Calculated properties

## LaIr3 (R-3m), r2SCAN structure
LAK results
mean Fermi velocity: 2.90 ×10⁵ m/s

## bare Co(0001), C atom (in CH3; bonded to 3 H, and to 3 Co of the surface) of the adsorbed product of the step SiMe3* → SiMe2* + Me* (earlier: SiMe3(NMe2) dissociates at its bond to NMe2), coverage 1.19 per nm²
RPBE ΔSCF on r2SCAN+rVV10 geometries results
remark: its lab check passed, but had no case like this; the product may have lower forms
core-level C 1s binding energy (from the Fermi level, calibrated to one measured line): 283.98 eV

## amorphous InGaZnO4 with one O atom replaced by N, at an O site originally bonded to Ga at 1.85 Å, Ga at 1.86 Å, Zn at 2.11 Å, Fermi level at the conduction band minimum, against ½N2 and ½O2
HSE06 results
remark: a learned potential made the glass; not checked against measurements, and a related check on crystals missed; a single hole may be bound too weakly; one site in one model
formation energy (charge 0): 4.53 eV

## Cu (Fm-3m), atomic S_ads on the (111) face, unreconstructed, with the A step (close-packed, with a square microfacet), on the vicinal (557) surface with terraces 12.4 Å wide, one S per 7.6 Å of step
PBEsol results
remark: not checked against measurements
binding energy to the step (from its best terrace site to its best step site, positive if it gathers at steps): 0.50 eV
change in the step energy per length (on moving the S from the terrace to the step): -66 meV/Å
log10 of the ratio of its best step site's occupancy to its best terrace site's (dilute Boltzmann estimate at 25 °C): 8.4
log10 of the ratio of its best step site's occupancy to its best terrace site's (dilute Boltzmann estimate at 200 °C): 5.3
log10 of the ratio of its best step site's occupancy to its best terrace site's (dilute Boltzmann estimate at 400 °C): 3.7

## heavily doped InGaZnO4 (R3m) in which 3.1×10²¹ lanthanum atoms per cm³ replace 25% of the zinc atoms, crystal with Ga and Zn in separate layers, periodic array of neutral dopants, at the undoped r2SCAN lattice, no spin-orbit coupling
TASK on r2SCAN geometries results
remark: not checked against measurements
Fermi level above the conduction band edge (undoped host with as many electrons in rigid bands): 1.899 eV
density of states at the Fermi level (undoped host with as many electrons in rigid bands): 3.3e+21 per eV per cm³

## dissociative electron attachment to gas-phase WCl2(NH2) forming NH2⁻ and WCl2
PBE0-D3(BJ)//ωB97X-D3(BJ) results
remark: not checked against measurements; a ground state's spin is unsure
thermochemical threshold energy at 0 K: 3.69 eV

## Si4O5N2/Si(001), Si dangling bond (backed by three Si, a model of the Pb1 centre) near the interface, 1.0 Å into the Si from interface 2, total charge +1, reaction: Si-H → bare Si + H in a nearby bond
HISS results
remark: one path at one site in one model; the products have a lower arrangement; the same calculation in HSE06 missed its lab check
reverse barrier: 0.35 eV

## [Ru(C2H6O7P2)(H2O)4]⁺ cation in water, octahedral, doublet, ligand bound by 2 phosphoryl O, protonated at alcohol O and phosphoryl O ×2; ligand, in any protonation state: 1-hydroxyethane-1,1-diphosphonate
ωB97M-V/SMD//B3LYP-D4 with no outer waters results
intrinsic atomic orbital charge on Ru: 1.39 e
intrinsic atomic orbital charge on the 1-hydroxyethane-1,1-diphosphonate ligand: -1.14 e
mean intrinsic atomic orbital charge per water ligand: 0.19 e
intrinsic atomic orbital charge on the most positive H: 0.452 e
spin population on Ru: 0.91

## OH-terminated α-quartz SiO2(0001) (geminal silanols, 9.7 OH/nm²), etch step (*O)Si(OH)3 + H2O(g) + NH3(g) → *OH + NH3(g) + Si(OH)4(g) (H2O breaking the last Si-O back bond, with NH3 as the proton's relay; once the site has reacted with 1 H2O), 1.44 nm² cell
RPBE//r2SCAN+rVV10 results
remark: r2SCAN+rVV10 missed its lab check on barriers; other bonds change too
reverse barrier (from the adsorbed products): 0.58 eV
overall barrier (largest rise from any state to a later one, desorption included): 1.04 eV

## CH3OH adsorbed on Ru/Si-terminated CsCl-type RuSi(110)
r2SCAN+rVV10//rev-vdW-DF2 results
remark: the same calculation in rev-vdW-DF2 missed its lab check
adsorption energy (negative if bound): -0.71 eV
formation energy (against CH4(g), H2O(g) and H2(g)): 0.57 eV

## HfO2/SiO2 on Si0.75Ge0.25(001) strained to Si, Si atom (bonded to 3 O at 1.61 to 1.66 Å and 1 Si at 2.52 Å; 1.2 Å from the defect's centre; 2.4 Å into the amorphous SiO2 from the Si0.75Ge0.25/SiO2 interface at the channel's upper face) at an O vacancy (charge 0; 2.2 Å into the amorphous SiO2 from the Si0.75Ge0.25/SiO2 interface at the channel's upper face) in a stack
HSE06 ΔSCF results
remark: atoms' shifts narrowly missed their lab check; one small model of the interface; the alloy is an ordered stand-in; the frozen core made Si's shifts 12% too large in test molecules
core-level Si 2p binding-energy shift (relative to the same atom without the defect): -0.70 eV

## vacuum-separated HfO2 (101) slab containing 6 cation planes and constructed from the tetragonal structure (space group P42/nmc), indexed on a 3.6 × 3.6 × 5.2 Å cell, bare, doped with 2 Gd for Hf and 1 O vacancy per 45 Å² cell, dopants in the second cation layer
one-shot HSE06 on r2SCAN+rVV10 orbitals and geometries results
remark: not checked against measurements; the doped film is only metastable
solution energy (taking up bixbyite Gd2O3 and giving off monoclinic HfO2): -0.756 eV per Gd

## the reaction AlH3Cl* → AlH3* + Cl* on Al/Ir-terminated IrAl(110)
harmonic transition-state theory on r2SCAN+rVV10//rev-vdW-DF2 results
remark: the same calculation in rev-vdW-DF2 missed its lab check on barriers; a bond is so stretched that an adsorbate may be little more than its pieces
log10 of the forward rate constant in s⁻¹ (200 °C): 5.4
log10 of the forward rate constant in s⁻¹ (300 °C): 6.8
log10 of the forward rate constant in s⁻¹ (400 °C): 7.7
log10 of the backward rate constant in s⁻¹ (300 °C, per site at unit coverages): 9.5

## anatase TiO2 (I41/amd), N on O's site, charge -1, C2v symmetry
r2SCAN results
mean distance from N to 3 Ti neighbours (for the defect's N): 1.889 Å
net spin moment: 0 μB

## Rh (Fm-3m), C migration by the interstitial mechanism
RPBE + harmonic transition-state theory on rescaled r2SCAN geometries and vibrations results
remark: the same calculation in r2SCAN missed its lab check on diffusivities
log10 of the diffusivity in m²/s (100 °C): -27.5
log10 of the diffusivity in m²/s (400 °C): -18.0
log10 of the diffusivity in m²/s (800 °C): -13.6
activation energy of diffusion (Arrhenius slope at 400 °C): 1.58 eV
log10 of the diffusion prefactor D0 in m²/s (400 °C): -6.2

## gaseous La(SMe)3, name: tris(methanethiolato)lanthanum
ωB97X-D3(BJ) results
La-S distance (center to ligand): 2.666 Å
S-La-S angle: 120 degrees

## ZrSi2 (Cmcm), jump of one host Zr atom into a neighboring Zr vacancy, 3.64 Å jump with fractional vector 0, -0.21, -0.5
r2SCAN results
remark: not checked against measurements; another atom leaves its site on the way
energy barrier: 5.40 eV

## TiAl3-type HfGa3, (101) top surface, current in that plane and perpendicular to [010], single crystal with fully diffuse surfaces
r2SCAN + a Boltzmann size-effect model results
remark: not checked against measurements; its bulk resistivity comes from a calculation that missed its lab check
square-wire resistivity at 295 K (5 nm wide): 43.4 μΩ cm
square-wire resistivity at 295 K (10 nm wide): 27.5 μΩ cm
square-wire resistivity at 295 K (20 nm wide): 19.5 μΩ cm

## gaseous TaCl4(dmae), name: tetrachloro(2-dimethylaminoethoxo)tantalum
ωB97M-V//ωB97X-D3(BJ) results
Ta 5d share of the extra electron's orbital in the relaxed anion: 72 %
Cl 3p share of the extra electron's orbital in the relaxed anion: 21 %
share of the extra electron's orbital in the relaxed anion that lies outside the free atoms' occupied shells: 7 %
root-mean-square radius of the extra electron's orbital in the relaxed anion: 1.7 Å

## gas-phase dissociation Si(NEtMe)(OMe)2⁺ → Si(NEtMe)(OMe)⁺ + OCH3
ωB97M-V//ωB97X-D3(BJ) results
remark: not checked against measurements
dissociation energy at 0 K: 5.10 eV

## monoclinic (P21/c) Hf0.5Zr0.5O2 with Bi on 18.8% of the cation sites and compensating vacancies on 4.69% of the O sites, stress-free, one quasi-random Hf13Zr13Bi6O61 cell
r2SCAN results
remark: not checked against measurements
energy relative to the polar Pca21 phase: 5.2 meV per formula unit

## SiCl2I* → SiClI* + Cl* on Ni/Si-terminated NiSi(111)
r2SCAN+rVV10//rev-vdW-DF2 results
remark: the same calculation in rev-vdW-DF2 missed its lab check
activation barrier from the adsorbed reactant: 0.24 eV

## amorphous 3:1:1 indium-gallium-zinc oxide, O atom (bonded to 2 In, 1 Ga and 1 Zn; 3.30 Å from the defect) at interstitial H (charge +1; as a hydroxyl; nearest metals Zn at 2.5 Å, In at 2.7 Å, Zn at 2.7 Å, In at 2.8 Å and Zn at 2.8 Å)
r2SCAN results
remark: not checked against measurements; a learned potential made the glass; without the cell's charged background, about 0.2 eV higher per unit of positive charge; with the core hole its sign may differ
initial-state O 1s binding-energy shift (relative to its element's mean in the defect-free film): 0.36 eV
initial-state O 1s binding-energy shift (relative to the same atom without the defect): 0.10 eV

## otherwise H-covered 4H-SiC(000-1) with bilayer steps, reaction CH3* + H* → CH4(g) (recombinative desorption) at two neighbouring atoms of a step's edge (Si-CH3 and Si-H), 2.62 nm² cell
RPBE//r2SCAN+rVV10 results
remark: r2SCAN+rVV10 missed its lab check on barriers; a spin crossing wasn't calculated; a state with two lone dangling bonds may have a lower, spin-polarized form
activation barrier: 3.26 eV

## SiCl2F* decomposition to SiClF* + Cl* on the Si termination of C49-TiSi2(021) in the a < c < b cell setting
optB88-vdW//rev-vdW-DF2 results
remark: not checked against measurements
reaction energy (each species adsorbed separately): -0.46 eV

## the gas-phase dissociative ionization e⁻ + InH2(NHtBu) → InH(NHtBu) + H⁺ + 2 e⁻
r2SCAN-D4//ωB97X-D3(BJ) results
remark: not checked against measurements
thermochemical threshold energy at 0 K: 16.52 eV

## carbon-doped oxide (SiCOH) with one CH3 per Si (amorphous Si22C22O33H66 model), reaction Si-O + NH3 → Si-NH2 + H-O of one molecule with one Si-O bond, at one 1.62 Å bond picked as typical, with the attacked Si bonded to 3 O and 1 C, and the leaving O to 2 Si at an angle of 150° to the bond
r2SCAN+rVV10 results
remark: not checked against measurements; the glass is a bond-switching model
energy of the molecule beside the bond before it reacts (relative to the free gas and the empty glass): -0.22 eV

## bcc Mo Σ5 (001) twist grain boundary containing Zn, one solute atom per 0.99 nm²
r2SCAN results
remark: not checked against measurements
free-surface segregation energy from a substitutional site in bulk Mo (negative if bound) (solute at its most stable site on either fracture surface): -1.69 eV

## the gas-phase dissociation InMe2(OSiMe3) → InMe(OSiMe3) + CH3
PBE0-D3(BJ)//ωB97X-D3(BJ) results
remark: not checked against measurements
bond dissociation energy at 0 K: 2.54 eV

## Mo(NH2)I3(ad) → Mo(NH2)I2(ad) + I(ad) on β-Mo2N(001) (Mo/N-terminated)
r2SCAN+rVV10//rev-vdW-DF2 results
remark: the same calculation in rev-vdW-DF2 missed its lab check; the program warned about an electronic state; close to its periodic image, so may depend on the cell's size; may include the slab's own magnetism; further bonds break past the saddle; the top lies below the separated reactants or products
activation barrier from the adsorbed reactant: -0.08 eV

## Sr and Hf co-doped wurtzite GaN (4.17% and 4.17% of cation sites, respectively), stress-free, one quasi-random Ga44Sr2Hf2N48 cell
LDA results
remark: the same calculation in r2SCAN+rVV10 missed its lab check
optical permittivity perpendicular to c: 5.89
optical permittivity along c: 6.09

## free pair of neutral tungsten and lead atoms, lowest electronic state found, relative to the separate atoms
scalar-relativistic r2SCAN results
remark: not checked against measurements
interaction energy (1 Å apart): 349.5 eV
interaction energy (1.1 Å apart): 224.5 eV